First-principles data

When Ta6RuGa (No. 200) is calculated with r2SCAN, the energy of formation is -0.24 eV/atom.
When SrPd2Ag2Al (No. 65) is calculated with r2SCAN, the permittivity at 633 nm (ε1) is -9.0 and the permittivity at 633 nm (ε2) is 16.
When Ba2Zn5Ge3 (No. 72) is calculated with r2SCAN, the plasma frequency is 3.24 eV, the rms Fermi velocity is 5.20 ×10⁵ m/s, the resistivity times mean free path is 27.7 ×10⁻¹⁶ Ω m², the lowest plasma frequency is 2.68 eV, the highest plasma frequency is 3.50 eV and the resistivity times mean free path along best axis is 23.8 ×10⁻¹⁶ Ω m².
We ran r2SCAN on MgNi3Sn3 (No. 148) and found that its field gradient Vzz (Mg) is 2.64 ×10²¹ V/m², its field gradient's asymmetry (Mg) is 0.00, its quadrupole coupling size (Mg) is 12.7 MHz, its highest NQR line (Mg) is 3.81 MHz, its field gradient Vzz (Ni) is 2.45 ×10²¹ V/m² and its field gradient's asymmetry (Ni) is 0.66.
We ran HSE06 on Cs8O3Br2 (C2/m) and found that its calculated band gap is 2.17 eV.
When TlMoO2(PO4) (No. 70) is calculated with r2SCAN, the nearest neighbours (P–O) is 1.52 Å, the nearest neighbours (Mo–O) is 1.70 Å and the nearest neighbours (Tl–O) is 2.87 Å.
When IrPSeS3 (C2/m) is calculated with r²SCAN+rVV10, the field gradient Vzz (P) is 2.94 ×10²¹ V/m², the field gradient's asymmetry (P) is 0.84, the field gradient Vzz (Se) is 32.1 ×10²¹ V/m² and the field gradient's asymmetry (Se) is 0.50.
When Y3Fe8Ni (No. 166) is calculated with r2SCAN, the mean Bader basin volume (Y) is 15.1 Å³, the mean Bader basin volume (Fe) is 15.6 Å³ and the mean Bader basin volume (Ni) is 17.4 Å³.
We ran r2SCAN on SrFe2AsN (Cmcm) and found that its states at the Fermi level is 0.11 per eV per atom.
When YSc2ZrO (P4/mmm) is calculated with r2SCAN, the mean Bader charge (Y) is 1.01 e, the mean Bader charge (Sc) is 1.05 e, the mean Bader charge (Zr) is -1.54 e and the mean Bader charge (O) is -1.56 e.
We ran r2SCAN on CsPO2N2H4 (No. 96) and found that its volume is 12.1 Å³/atom.
We ran r²SCAN+rVV10 on CrTeS4 (No. 10) and found that its bulk over shear modulus is 1.41, its longitudinal sound speed is 4.31 km/s, its transverse sound speed is 2.60 km/s, its mean sound speed is 2.88 km/s, its Debye temperature is 310 K and its minimum lattice thermal conductivity is 0.69 W/(m K).